crystal; case; theory; remark; effective electron–electron correlation energy U [eV]
peroxo species hosting self-trapped holes (charge state +2) in amorphous InGaZnO4 from a 3 K/ps quench; within a few Å of a VBM O site, initial bond lengths: O–Zn 1.86 Å, O–In 2.03 and 2.10 Å; HISS; "a learned potential made the glass; not checked against measurements, and a related check on crystals missed; a single hole may be bound too weakly; one site in one model"; -1.51